Simulation summary

Compound	Symmetry	Functional	Remark	Mean electron effective mass [m_e]
Ba2BiSbO2Te3	Cm	GGA-PBEsol	doubtful	0.24
Ag2GeMoN4	I-4	r²SCAN	-	0.68
GaAl3AsP2Sb	Amm2	r²SCAN	-	0.14
SbNSe	P21/c	rVV10	doubtful	0.71